compound & system & functional & remark & Gibbs energy barrier at 25 °C (largest rise from the reactants or any minimum reached first) [kJ/mol] & log10 of the Eyring rate per bond in s⁻¹ (25 °C, 1 mol/L of etchant) \\
\hline
H$_{3}$O⁺-mediated hydrolysis of the Si–O bond of Si(OH)$_{3}$-OH in water & with 3 extra explicit water molecules and 1 M etchant, via an associative route & DLPNO-CCSD(T)/CBS//B3LYP-D4 plus ωB97M-V/SMD solvation & this method missed its lab check; probably too high, as the hydronium must stay beside the bond & 72.2 & 0.1 \\